Simulation summary

crystal & case & theory & remark & result \\
\hline
transition state of boron in-diffusion at the aluminum-terminated RuAl(100) surface & between the most stable adsorbed and absorbed (≤ 2.15 Å deep) states of B, at 1.4 atoms/nm² & rev-vdW-DF2 & - & height of B above the clean surface's top atoms -1.57 Å; distance from B to the nearest Ru 1.92 Å; distance from B to the nearest Al 1.98 Å; Bader charge of B -0.60 e \\
atomic B on the Si-terminated tetragonal MoSi2(112) surface & B coverage 1.2 atoms/nm², lowest-energy site & rev-vdW-DF2 & - & height of B above the clean surface's top atoms 0.25 Å; distance from B to the nearest Si 2.01 Å; Bader charge of B -1.27 e \\
B in place of one Ni atom 5.2 Å below the ferromagnetic Ni(100) surface & - & rev-vdW-DF2 & - & height of B above the clean surface's top atoms -5.22 Å; displacement of B from the lattice site 0.40 Å; distance from B to the nearest Ni 2.16 Å; Bader charge of B -0.10 e; change in the slab's magnetic moment -2.1 μB; largest displacement of a host atom 0.13 Å \\
B in place of one Ta atom 0.6 Å below the N-terminated ε-TaN(10-11) surface & B relaxes off the site & rev-vdW-DF2 & - & height of B above the clean surface's top atoms -1.18 Å; displacement of B from the lattice site 1.11 Å; distance from B to the nearest N 1.44 Å; Bader charge of B 1.16 e; largest displacement of a host atom 0.24 Å \\
B in place of one Si atom in the top plane of the Si-terminated C49-TiSi2(021) surface & axes a < c < b & rev-vdW-DF2 & the real surface would probably be partly covered by its own adatoms & height of B above the clean surface's top atoms -0.50 Å; displacement of B from the lattice site 0.52 Å; distance from B to the nearest Si 1.95 Å; distance from B to the nearest Ti 2.29 Å; Bader charge of B -1.36 e; largest displacement of a host atom 0.13 Å \\
substitutional B at a site 3.1 Å below the W(100) surface & structural relaxation displaces boron from the site & rev-vdW-DF2 & - & height of B above the clean surface's top atoms -3.90 Å; displacement of B from the lattice site 0.83 Å; distance from B to the nearest W 2.32 Å; Bader charge of B -0.69 e; largest displacement of a host atom 0.09 Å \\
one B atom filling a single Al vacancy 2.5 Å beneath the Al/Sc-terminated (111) facet of Al3Sc & - & rev-vdW-DF2 & - & height of B above the clean surface's top atoms -2.14 Å; displacement of B from the lattice site 0.73 Å; distance from B to the nearest Al 2.39 Å; distance from B to the nearest Sc 2.63 Å; Bader charge of B -1.90 e; largest displacement of a host atom 0.38 Å \\
the transition state for diffusion of B into the Ta(110) surface & 1.6 B atoms/nm², between its most stable site on the surface and that up to 2.15 Å deep & rev-vdW-DF2 & - & height of B above the clean surface's top atoms -0.31 Å; distance from B to the nearest Ta 2.12 Å; Bader charge of B -1.18 e \\
B in place of one Al atom 2.1 Å below the Al/Co-terminated CoAl(110) surface & - & rev-vdW-DF2 & - & height of B above the clean surface's top atoms -2.24 Å; displacement of B from the lattice site 0.12 Å; distance from B to the nearest Co 2.13 Å; Bader charge of B -0.24 e; largest displacement of a host atom 0.36 Å \\
the transition state for diffusion of B into the Si-terminated TaSi2(10-12) surface & 1.0 B atoms/nm², between its most stable site on the surface and that up to 2.15 Å deep & rev-vdW-DF2 & - & height of B above the clean surface's top atoms 0.02 Å; distance from B to the nearest Si 2.04 Å; distance from B to the nearest Ta 2.33 Å; Bader charge of B -1.23 e \\
B substituting for one Cu atom at a depth of 3.5 Å in Al-terminated θ-CuAl2(001) & - & rev-vdW-DF2 & - & height of B above the clean surface's top atoms -3.65 Å; displacement of B from the lattice site 0.18 Å; distance from B to the nearest Cu 2.16 Å; distance from B to the nearest Al 2.51 Å; Bader charge of B -1.72 e; largest displacement of a host atom 0.42 Å \\
B in place of one Rh atom in the top plane of the Rh(100) surface & B relaxes off the site & rev-vdW-DF2 & - & height of B above the clean surface's top atoms 0.27 Å; displacement of B from the lattice site 1.91 Å; distance from B to the nearest Rh 2.00 Å; Bader charge of B 0.27 e; largest displacement of a host atom 0.14 Å \\